First-principles data

Q: What does MACE-MPA-0 (machine-learned potential) give for Al substituting for Zn (site 3 of 5) in Ba2AgZn7 in P-4m2 (1 in 28)?
A: The substitution energy is -0.07 eV.

Q: What does r2SCAN+D3(BJ) give for Te substituting for Ta in LaTaO4 in Cmc21 (1 in 4)?
A: The substitution energy is 8.16 eV.

Task: estimate the MACE-MPA-0 (machine-learned potential) result for Sn substituting for Sb (6-fold site) in a sheet of Bi2Sb2S3Se3 (1 in 12).
Answer: substitution energy -0.27 eV

Task: estimate the r2SCAN meta-GGA result for Ba-site Ca (9-fold site) in Ba₅V₅O₁₄ in No. 164 (1-in-5 replacement).
Answer: substitution energy 0.69 eV

Task: estimate the HSE06 hybrid DFT result for Hg-site Cr in tiemannite (HgSe) (1-in-16 replacement) (remark: doubtful: it includes the strain energy of another functional's geometry).
Answer: substitution energy -0.08 eV

Q: What does r2SCAN+rVV10 give for Mn-site Ta (site 1 of 2) in ZnMnSiO₅ in No. 2 (1-in-4 replacement) (remark: not the ground state; doubtful: it includes the strain energy of another functional's geometry)?
A: The substitution energy is -3.83 eV.

Q: What does MACE-MPA-0 (machine-learned potential) give for Ge-site Si in Ti₃Ir₂Ge₃ in No. 189 (1-in-9 replacement)?
A: The substitution energy is -0.25 eV.

Q: What does AM05 give for Pt-site Sn in orthorhombic PtSi in No. 62 (1-in-16 replacement) (remark: doubtful: it includes the strain energy of another functional's geometry)?
A: The substitution energy is 4.16 eV.

Q: What does GGA-PBEsol give for Na substituting for Zr in HfZrB4 in P6/mmm (1 in 4)?
A: The substitution energy is 4.95 eV.

Q: What does N12 give for Ca-site Mg (16-fold site) in Ca₃Pt₂Ga₉ in No. 12 (1-in-6 replacement) (remark: doubtful: it includes the strain energy of another functional's geometry)?
A: The substitution energy is 1.67 eV.

Q: What does vdW-DF-C09 give for In-site Si in chalcopyrite In₀.₅Ga₀.₅Sb (1-in-8 replacement) (remark: doubtful: it includes the strain energy of another functional's geometry)?
A: The substitution energy is 1.10 eV.

Task: estimate the PET-OMat-S+D3(BJ) (machine-learned potential) result for Se-site Cl (site 4 of 8) in ordered Hf₀.₅Zr₀.₂₅Ti₀.₂₅Se₂ in No. 1 (1-in-16 replacement).
Answer: substitution energy -0.93 eV

Task: estimate the HSE06 hybrid DFT result for N-site C (site 2 of 4) in SnSi₂N₄ in No. 9 (1-in-16 replacement).
Answer: substitution energy 2.88 eV

Task: estimate the GGA-PBEsol result for V substituting for Ti in Zr2TiGeO8 in C222 (1 in 4).
Answer: substitution energy 2.64 eV

Task: estimate the TPSS result for I-site Br in BiSeI in No. 62 (1-in-8 replacement) (remark: doubtful: it includes the strain energy of another functional's geometry).
Answer: substitution energy -0.34 eV

Q: What does HSE06 hybrid DFT give for Zn-site In in Au₇Zn in No. 225 (1-in-4 replacement) (remark: doubtful: it includes the strain energy of another functional's geometry)?
A: The substitution energy is -0.03 eV.